| crystal | system | method | remark | result |
|---|---|---|---|---|
| antipolar Pbca phase of Hf₀.₅Zr₀.₅O₂ with 6.25% Sn substitution on the cation sublattice | on a (001) polar-phase template at -2% epitaxial strain, in its own energetically favored orientation, one Hf₁₅Zr₁₅Sn₂O₆₄ quasirandom configuration | LDA | not checked against measurements | energy relative to the polar Pca21 film -43.9 meV per formula unit |
| half-reaction [VOF(OH)(H₂O)₃]⁺(aq) + e⁻ → [VOF(OH)(H₂O)₃](aq) | - | r²SCAN-D4/SMD//B3LYP-D4 with 12 explicit outer waters | the method's mean absolute error on like measurements is 0.30 V; a structure keeps a stray imaginary mode | standard reduction potential vs SHE 0.42 V |
| an interstitial N2 molecule in amorphous In-Ga-Zn oxide (In:Ga:Zn = 2:2:1) | charge 0, as an N2 molecule, with N bonded to no metal, and N bonded to no metal | r2SCAN | a learned potential made the glass; a lower form exists | N-N bond length 1.098 Å; highest harmonic wavenumber of the defect's atoms, with the host held 2347 cm-1 |
| vacancy on the Si site near the interface of SiO₂ and relaxed Si₀.₇₅Ge₀.₂₅ (001) | 1.2 Å into the Si0.75Ge0.25 from interface 1, at a site bonded to 1 Ge + 1 O + 2 Si | HISS | one site in one model; one charge is only metastable; includes a wider rearrangement of the stack; the carrier is trapped on other atoms nearby; its rebonding leaves an atom further out short of a bond; the same calculation in HSE06 missed its lab check | transition level above valence band of Si0.75Ge0.25 (+2/+1) -1.38 eV |